First-principles data

Compound; System; Functional; Local spin population from Voronoi analysis [electrons]
silicon; (Ge_Si–N_i) defect complex, charge 0, spin 1/2, about Cs symmetry, nucleus: Ge with 4 Si at 2.41 to 2.49 Å, part of the defect, 3.98 Å from the atom with the most spin; r2SCAN on HSE06 geometries; 0.001